SbFeO2F2 in C2/c was studied in HSE03, where its magnetic moment per atom equals 0.00 μ_B/atom. Pb2Ir2O5 in P4/mmm was studied in SCAN, where its magnetic moment per atom equals 0.18 μ_B/atom. Within PBE, MnB4 in Immm (spins antiparallel between neighbouring (001) planes) is found to have a magnetic moment per atom of 0.00 μ_B/atom. SrCaRu2O6 in P4/mmm (at 12 GPa) was studied in revPBE (remark: doubtful), where its magnetic moment per atom equals 0.34 μ_B/atom. Within PBEsol, Sr2TiCoO6 in P4/mmm (under uniaxial strain of +4.5% in the [001] direction) (remark: doubtful: the k-mesh, or the interpolation on it, may be too coarse) is found to have a magnetic moment per atom of 0.17 μ_B/atom. Within r2SCAN, Ag2NiV3O10 in Pm is found to have a magnetic moment per atom of 0.13 μ_B/atom. Within PBE+D3(BJ), NbMo2ReS8 in P-6m2 (+1.6% (0001) biaxial strain, out-of-plane dimension fixed) is found to have a magnetic moment per atom of 0.04 μ_B/atom. LuZnFeO4 in R3m was studied in PBEsol, where its magnetic moment per atom equals 0.40 μ_B/atom. FePt3 in P4/mmm ((001) plane strained biaxially by +2.25%) was studied in LAK, where its magnetic moment per atom equals 0.00 μ_B/atom. As measured, unstrained FePt3 (disordered, Fm-3m) has a saturation moment per atom of 1 μB (disordered by plastic deformation, 24.9 at.% Fe). Within r2SCAN, SrMnBi2 in I-4m2 is found to have a magnetic moment per atom of 0.00 μ_B/atom. MgPtMnO4 in Imma (ferromagnetic) was studied in PBE+U, where its magnetic moment per atom equals 0.43 μ_B/atom. Within WC, VPd3 in I4/mmm is found to have a magnetic moment per atom of 0.23 μ_B/atom. Within r2SCAN, CoAg2Cu2 in R3m ((0001) plane strained biaxially by +1.5%) is found to have a magnetic moment per atom of 0.39 μ_B/atom. AlInMnNi in P4/mmm (+3% biaxial strain in the (001) plane) was studied in LDA, where its magnetic moment per atom equals 0.55 μ_B/atom. LaBiFe2O6 in R3 ((0001) plane strained biaxially by -0.8%) was studied in PBEsol, where its magnetic moment per atom equals 0.60 μ_B/atom. Within PBE+U, K2GdCdSb2 in Pmc21 is found to have a magnetic moment per atom of 1.28 μ_B/atom. Within PBEsol, Pt5CoSi2Ge in Pm (+2% (001) biaxial strain, out-of-plane dimension fixed) is found to have a magnetic moment per atom of 0.07 μ_B/atom. Within LDA, CuFeV4O12 in P-1 (under uniaxial strain of +1% in the [100] direction, other dimensions fixed) is found to have a magnetic moment per atom of 0.28 μ_B/atom. Within r2SCAN, MoPdSi in F-43m is found to have a magnetic moment per atom of 0.67 μ_B/atom. MnB2 in P6/mmm (-3.6% (11-20) biaxial strain, out-of-plane dimension fixed) was studied in PBE (remark: not the ground state), where its magnetic moment per atom equals 0.55 μ_B/atom. Measurements on unstrained MnB2 (P6/mmm) find a saturation moment per atom of 0.19 μB (per Mn atom, corrected for Mn3B4 impurity). PtCo3SiS2 in R-3m (at 20 GPa) was studied in PBE, where its magnetic moment per atom equals 0.26 μ_B/atom. MnFe2Pt4Ni5 in Pmm2 (under uniaxial strain of -3% in the [100] direction) was studied in PBEsol, where its magnetic moment per atom equals 1.19 μ_B/atom. Within mBJ, MnGaTe2I in P2/m is found to have a magnetic moment per atom of 0.00 μ_B/atom. Fe2CoPt in Pmm2 ((001) plane strained biaxially by +0.8%) was studied in PBE+rVV10L, where its magnetic moment per atom equals 1.95 μ_B/atom.